DFT results

When MoOCl2 on the Mo/Si-terminated (110) surface of tetragonal MoSi2 is calculated with detailed balance with unit sticking on rev-vdW-DF2 (remark: this method missed its lab check on binding energies), the base-10 logarithm of the desorption rate constant in s⁻¹ at 200 °C is -28.4, the base-10 logarithm of the desorption rate constant in s⁻¹ at 300 °C is -20.0 and the base-10 logarithm of the desorption rate constant in s⁻¹ at 400 °C is -14.2. We ran detailed balance with unit sticking on rev-vdW-DF2 on the N(CH3)3 adsorbate on W(110) (remark: this method missed its lab check on binding energies) and found that its base-10 logarithm of the desorption rate constant in s⁻¹ at 200 °C is 4.6, its base-10 logarithm of the desorption rate constant in s⁻¹ at 300 °C is 6.7 and its base-10 logarithm of the desorption rate constant in s⁻¹ at 400 °C is 8.1. We ran detailed balance with unit sticking on RPBE//rev-vdW-DF2 on the SiCl2 adsorbate on (021)-oriented C49 TiSi2 terminated by its Si plane (lattice constants a < c < b) (remark: the same calculation in rev-vdW-DF2 missed its lab check on binding energies) and found that its base-10 logarithm of the desorption rate constant in s⁻¹ at 200 °C is 2.0, its base-10 logarithm of the desorption rate constant in s⁻¹ at 300 °C is 4.5 and its base-10 logarithm of the desorption rate constant in s⁻¹ at 400 °C is 6.3. When cyclic CH2CH2CH2CH2CH2CH2 adsorbed on Si-terminated Mo3Si(110) is calculated with detailed balance with unit sticking on rev-vdW-DF2 (remark: this method missed its lab check on binding energies), the base-10 logarithm of the desorption rate constant in s⁻¹ at 200 °C is 10.3, the base-10 logarithm of the desorption rate constant in s⁻¹ at 300 °C is 11.1 and the base-10 logarithm of the desorption rate constant in s⁻¹ at 400 °C is 11.7. When MeCpH adsorbed on Ir(111) (MeCpH: 1-methylcyclopentadiene) is calculated with detailed balance with unit sticking on r²SCAN+rVV10//rev-vdW-DF2 (remark: the same calculation in rev-vdW-DF2 missed its lab check on binding energies), the base-10 logarithm of the desorption rate constant in s⁻¹ at 200 °C is -11.5, the base-10 logarithm of the desorption rate constant in s⁻¹ at 300 °C is -6.2 and the base-10 logarithm of the desorption rate constant in s⁻¹ at 400 °C is -2.4. When the CH3C(O)NCH2 adsorbate on Ru(0001) is calculated with detailed balance with unit sticking on optB88-vdW//rev-vdW-DF2 (remark: the same calculation in rev-vdW-DF2 missed its lab check on binding energies), the base-10 logarithm of the desorption rate constant in s⁻¹ at 200 °C is -10.8, the base-10 logarithm of the desorption rate constant in s⁻¹ at 300 °C is -5.6 and the base-10 logarithm of the desorption rate constant in s⁻¹ at 400 °C is -1.9. We ran detailed balance with unit sticking on optB88-vdW//rev-vdW-DF2 on the CH3C(CH3)O adsorbate on Mo(110) (remark: the same calculation in rev-vdW-DF2 missed its lab check on binding energies) and found that its base-10 logarithm of the desorption rate constant in s⁻¹ at 200 °C is -2.1, its base-10 logarithm of the desorption rate constant in s⁻¹ at 300 °C is 1.4 and its base-10 logarithm of the desorption rate constant in s⁻¹ at 400 °C is 3.9. We ran detailed balance with unit sticking on RPBE//rev-vdW-DF2 on HCN adsorbed on the (110) facet of Mo5Si3 with Si as the terminating layer (remark: the same calculation in rev-vdW-DF2 missed its lab check on binding energies) and found that its base-10 logarithm of the desorption rate constant in s⁻¹ at 200 °C is 8.2, its base-10 logarithm of the desorption rate constant in s⁻¹ at 300 °C is 9.7 and its base-10 logarithm of the desorption rate constant in s⁻¹ at 400 °C is 10.7. We ran detailed balance with unit sticking on optB88-vdW//rev-vdW-DF2 on the AlH2(Me-amd) fragment at the Al/Ni-terminated NiAl (110) surface (Me-amd: N,N'-dimethylacetamidinate) (remark: the same calculation in rev-vdW-DF2 missed its lab check on binding energies) and found that its base-10 logarithm of the desorption rate constant in s⁻¹ at 200 °C is -3.5, its base-10 logarithm of the desorption rate constant in s⁻¹ at 300 °C is 0.1 and its base-10 logarithm of the desorption rate constant in s⁻¹ at 400 °C is 2.6. When cyclo[C(CH2CH3)(SiI3)CHCHCHCH] adsorbed on Ru/Si-terminated CsCl-type RuSi(110) is calculated with detailed balance with unit sticking on r²SCAN+rVV10//rev-vdW-DF2 (remark: the same calculation in rev-vdW-DF2 missed its lab check on binding energies), the base-10 logarithm of the desorption rate constant in s⁻¹ at 200 °C is 2.7, the base-10 logarithm of the desorption rate constant in s⁻¹ at 300 °C is 5.4 and the base-10 logarithm of the desorption rate constant in s⁻¹ at 400 °C is 7.2. When AlH(N(CH3)2)2* on Al/Rh-terminated RhAl(110) is calculated with detailed balance with unit sticking on rev-vdW-DF2 (remark: this method missed its lab check on binding energies), the base-10 logarithm of the desorption rate constant in s⁻¹ at 200 °C is -15.4, the base-10 logarithm of the desorption rate constant in s⁻¹ at 300 °C is -9.3 and the base-10 logarithm of the desorption rate constant in s⁻¹ at 400 °C is -5.1. We ran detailed balance with unit sticking on r²SCAN+rVV10//rev-vdW-DF2 on the TaCl5 adsorbate on an ε-TaN(10-11) slab with N termination (remark: the same calculation in rev-vdW-DF2 missed its lab check on binding energies) and found that its base-10 logarithm of the desorption rate constant in s⁻¹ at 200 °C is -30.1, its base-10 logarithm of the desorption rate constant in s⁻¹ at 300 °C is -21.9 and its base-10 logarithm of the desorption rate constant in s⁻¹ at 400 °C is -16.1. We ran detailed balance with unit sticking on RPBE//rev-vdW-DF2 on RuCl4 adsorbed on the (100) facet of RuAl with Al as the terminating layer (remark: the same calculation in rev-vdW-DF2 missed its lab check on binding energies) and found that its base-10 logarithm of the desorption rate constant in s⁻¹ at 200 °C is -39.6, its base-10 logarithm of the desorption rate constant in s⁻¹ at 300 °C is -29.6 and its base-10 logarithm of the desorption rate constant in s⁻¹ at 400 °C is -22.6. When the HCHO adsorbate on Co(0001) is calculated with detailed balance with unit sticking on optB88-vdW//rev-vdW-DF2 (remark: the same calculation in rev-vdW-DF2 missed its lab check on binding energies), the base-10 logarithm of the desorption rate constant in s⁻¹ at 200 °C is 6.6, the base-10 logarithm of the desorption rate constant in s⁻¹ at 300 °C is 8.4 and the base-10 logarithm of the desorption rate constant in s⁻¹ at 400 °C is 9.6. We ran detailed balance with unit sticking on rev-vdW-DF2 on CH3NCCH2 adsorbed on the (111) facet of CoSi2 with Si as the terminating layer (remark: this method missed its lab check on binding energies) and found that its base-10 logarithm of the desorption rate constant in s⁻¹ at 200 °C is -5.7, its base-10 logarithm of the desorption rate constant in s⁻¹ at 300 °C is -1.5 and its base-10 logarithm of the desorption rate constant in s⁻¹ at 400 °C is 1.5. We ran detailed balance with unit sticking on optB88-vdW//rev-vdW-DF2 on CH3Cl on Al/Ir-terminated IrAl(110) (remark: the same calculation in rev-vdW-DF2 missed its lab check on binding energies) and found that its base-10 logarithm of the desorption rate constant in s⁻¹ at 200 °C is 11.3, its base-10 logarithm of the desorption rate constant in s⁻¹ at 300 °C is 11.9 and its base-10 logarithm of the desorption rate constant in s⁻¹ at 400 °C is 12.3. When WOI3 on Si-terminated tetragonal WSi2(112) is calculated with detailed balance with unit sticking on optB88-vdW//rev-vdW-DF2 (remark: the same calculation in rev-vdW-DF2 missed its lab check on binding energies; the surface itself rearranges; some starts fell apart, so it may be short-lived), the base-10 logarithm of the desorption rate constant in s⁻¹ at 200 °C is -18.7, the base-10 logarithm of the desorption rate constant in s⁻¹ at 300 °C is -12.1 and the base-10 logarithm of the desorption rate constant in s⁻¹ at 400 °C is -7.4. When Al(N(CH3)2)2(Me-amd) adsorbed on Al-terminated θ-CuAl2(001) (Me-amd: N,N'-dimethylacetamidinate) is calculated with detailed balance with unit sticking on r²SCAN+rVV10//rev-vdW-DF2 (remark: the same calculation in rev-vdW-DF2 missed its lab check on binding energies), the base-10 logarithm of the desorption rate constant in s⁻¹ at 200 °C is -5.9, the base-10 logarithm of the desorption rate constant in s⁻¹ at 300 °C is -0.7 and the base-10 logarithm of the desorption rate constant in s⁻¹ at 400 °C is 2.9. We ran detailed balance with unit sticking on r²SCAN+rVV10//rev-vdW-DF2 on I2 adsorbed on the (110) facet of Al3Ta with Al as the terminating layer (remark: the same calculation in rev-vdW-DF2 missed its lab check on binding energies; some starts fell apart, so it may be short-lived) and found that its base-10 logarithm of the desorption rate constant in s⁻¹ at 200 °C is 0.0, its base-10 logarithm of the desorption rate constant in s⁻¹ at 300 °C is 2.6 and its base-10 logarithm of the desorption rate constant in s⁻¹ at 400 °C is 4.4. We ran detailed balance with unit sticking on r²SCAN+rVV10//rev-vdW-DF2 on the HCN adsorbate on Cu(111) (remark: the same calculation in rev-vdW-DF2 missed its lab check on binding energies) and found that its base-10 logarithm of the desorption rate constant in s⁻¹ at 200 °C is 9.8, its base-10 logarithm of the desorption rate constant in s⁻¹ at 300 °C is 10.6 and its base-10 logarithm of the desorption rate constant in s⁻¹ at 400 °C is 11.2. We ran detailed balance with unit sticking on r²SCAN+rVV10//rev-vdW-DF2 on cyclo[CH2CH2CH2CH2CH2CH2]* on Ni(111) (remark: the same calculation in rev-vdW-DF2 missed its lab check on binding energies) and found that its base-10 logarithm of the desorption rate constant in s⁻¹ at 200 °C is 7.7, its base-10 logarithm of the desorption rate constant in s⁻¹ at 300 °C is 9.0 and its base-10 logarithm of the desorption rate constant in s⁻¹ at 400 °C is 9.8. When Ni(CO)4 adsorbed on Ni-terminated δ-Ni2Si(100) (axes b < a < c) is calculated with detailed balance with unit sticking on RPBE//rev-vdW-DF2 (remark: the same calculation in rev-vdW-DF2 missed its lab check on binding energies; some starts fell apart, so it may be short-lived), the base-10 logarithm of the desorption rate constant in s⁻¹ at 200 °C is 7.1, the base-10 logarithm of the desorption rate constant in s⁻¹ at 300 °C is 8.7 and the base-10 logarithm of the desorption rate constant in s⁻¹ at 400 °C is 9.9. When CH3CCH adsorbed on the (110) facet of Al3Ti with Al as the terminating layer is calculated with detailed balance with unit sticking on optB88-vdW//rev-vdW-DF2 (remark: the same calculation in rev-vdW-DF2 missed its lab check on binding energies), the base-10 logarithm of the desorption rate constant in s⁻¹ at 200 °C is -3.5, the base-10 logarithm of the desorption rate constant in s⁻¹ at 300 °C is 0.1 and the base-10 logarithm of the desorption rate constant in s⁻¹ at 400 °C is 2.7. When adsorbed Al(C2H5)Cl2 on the Al-terminated γ-TiAl(110) surface is calculated with detailed balance with unit sticking on rev-vdW-DF2 (remark: this method missed its lab check on binding energies), the base-10 logarithm of the desorption rate constant in s⁻¹ at 200 °C is -1.1, the base-10 logarithm of the desorption rate constant in s⁻¹ at 300 °C is 2.1 and the base-10 logarithm of the desorption rate constant in s⁻¹ at 400 °C is 4.3.